Simulation summary

Within Meep, on r2SCAN with the gap of HSE06, TiIn₂O₅ (Pnma, orthorhombic) is found to have an efficiency of a flat lens's zone at 532 nm of 38.2 %.
GdLiCl₄ (I4₁/a, tetragonal) (temperature: 300) was studied in HSE06 (remark: without scattering by spins), where its lattice thermal conductivity in its best direction at 300 K by the Boltzmann equation in HSE06 equals 1.53 W/(m K), its mean lattice thermal conductivity with one isotope of each element at 300 K by the Boltzmann equation in HSE06 equals 1.44 W/(m K), its lattice thermal conductivity along a at 300 K by the Boltzmann equation in HSE06 equals 1.38 W/(m K), its lattice thermal conductivity along b at 300 K by the Boltzmann equation in HSE06 equals 1.38 W/(m K) and its lattice thermal conductivity along c at 300 K by the Boltzmann equation in HSE06 equals 1.53 W/(m K).
Within r2SCAN, SnMnO₄ (I4₁md, tetragonal) (temperature: 300) is found to have a share of the heat-carrying phonons' scattering that is by four-phonon collisions at 300 K by the Boltzmann equation in r2SCAN of 2.9 % and a free path beyond which half of the heat is carried at 300 K by the Boltzmann equation in r2SCAN of 65.5 nm.
Ga₂Cu₂Te₃S (C2, monoclinic) was studied in Boltzmann equation in r2SCAN, where its share of the lattice thermal conductivity that is tunnelling between modes at 300 K by the Boltzmann equation in r2SCAN equals 0.93 %, its ratio of the best direction's lattice thermal conductivity to the worst's at 300 K by the Boltzmann equation in r2SCAN equals 1.09, its lattice thermal conductivity in its worst direction at 300 K by the Boltzmann equation in r2SCAN equals 6.93 W/(m K), its mean width of the phonons, as a share of their frequency, at 300 K by the Boltzmann equation in r2SCAN equals 1.51 % and its mean lattice thermal conductivity in r2SCAN at 300 K equals 7.16 W/(m K).
Within r2SCAN+rVV10, Sn₆Nb₆Ca (P6/mmm, hexagonal) is found to have a bulk modulus of 121 GPa.
Within an independent-particle absorption spectrum (r2SCAN, shifted to HSE06's gap), InAg₂BS₄ (I4̄, tetragonal) (gap: HSE06, wavelength: 248, thickness: 500) is found to have a calculated height of the onset of absorption above the band gap of 0.33 eV, a refractive index at 248 nm of 2.44 and a birefringence at 248 nm of 0.096.
ZnMg₂O₃ (P3̄m1, trigonal) (temperature: 300, bands: hse06, carriers: electrons, doping: 19) was studied in strained cells' levels (r2SCAN, without spin-orbit coupling), where its electrons' deformation potential equals 7.0 eV.
Within linear response in r2SCAN, PdNiGe (P6̄2m, hexagonal) (spin-orbit: if heavy) is found to have an electron-phonon coupling λ of 0.24.
InAsO4 (Cmcm) was studied in HSE06, where its magnetic moment equals 0.00 μB/atom.
GaInAg₂O₄ (R3̄m, rhombohedral) was studied in HSE06, where its calculated band gap equals 1.72 eV.
the weberite Ca₂Sb₂O₇(1 1 0) surface was studied in r2SCAN+rVV10 (remark: may be polar), where its surface energy equals 1.76 J/m2.
Zr₂RaO₅ (C2/m, monoclinic) was studied in r2SCAN, where its calculated band gap equals 3.60 eV.
Within r2SCAN, the Hf₄SiN₂(1 1 0) surface (Cmcm, orthorhombic) is found to have a surface energy of 2.10 J/m2.
Within r2SCAN, Rb4RuO5 (C2) is found to have a largest atomic moment of 0.87 μB and a magnetisation of 0.00 T.
Within r2SCAN, the Sc₂CaTe₄(1 0 1̄) surface (P2/m, monoclinic) (remark: may be polar) is found to have a surface energy of 0.46 J/m2.
Within r2SCAN's bands fitted to HSE06's (with spin-orbit coupling), Rb₂Te₃ (Pnma, orthorhombic) (temperature: 600, bands: hse06, doping: 19) is found to have a band gap of the bands used, in HSE06 with spin-orbit coupling, negative for an overlap of 1.37 eV.
Within r2SCAN, Bi₂In₃K₃ (Cmcm, orthorhombic) is found to have a bulk modulus of 13 GPa.
Ta₂BC (R3̄m, rhombohedral) (spin-orbit: if heavy) was studied in Ziman's formula (on r2SCAN's electron-phonon coupling, with PBEsol's spin-orbit correction), where its rise of the phonon-limited resistivity with temperature at 300 K in r2SCAN, with any correction for spin-orbit coupling equals 0.424 % per K.
half-Heusler MgLiSb (F4̄3m, cubic) was studied in r2SCAN, where its density equals 3.48 g/cm³, its energy above competing phases equals -85 meV/atom and its cohesive energy equals 2.65 eV/atom.
Within r2SCAN+rVV10, Rb4In2S5 (P-1) is found to have a shear modulus of 9 GPa and a Young's modulus of 24 GPa.
Within r2SCAN+rVV10, InHg₂Ac (Fm3̄m, cubic) is found to have a shear modulus of 11 GPa and a Young's modulus of 31 GPa.
IrCa₂TlO₆ (C2/m, monoclinic) was studied in Boltzmann equation in the hybrid HSE06 (remark: without scattering by spins), where its ratio of the best direction's lattice thermal conductivity to the worst's at 300 K by the Boltzmann equation in HSE06 equals 6.30, its lattice thermal conductivity in its worst direction at 300 K by the Boltzmann equation in HSE06 equals 1.49 W/(m K) and its mean lattice thermal conductivity in HSE06 at 300 K equals 4.59 W/(m K).
Within r2SCAN, Ir₂MgY₂ (Immm, orthorhombic) is found to have a volume of 20.9 Å³/atom.
Within r2SCAN, SnCdP₂ chalcopyrite is found to have a shear modulus of 32 GPa and a Young's modulus of 81 GPa.